First-principles data

When Be₆Nb₈V in P4/mbm, tetragonal (intermediate pair) is calculated with DFT (PBEsol), the density of states within about 0.4 eV of the Fermi level is 0.941 states/eV per atom and the interaction energy of the pair (negative for attraction) is 0.004 eV.